Calculated properties

[r²SCAN+rVV10] wurtzite Al₀.₇₅Sc₀.₂₅N with 16.7% Y on the cation sublattice, stress-free, one quasi-random Al28Sc12Y8N48 cell (remark: this method missed its lab check): high-frequency relative permittivity ε_∞ perpendicular to c = 5.24, ε_∞ parallel to c = 5.42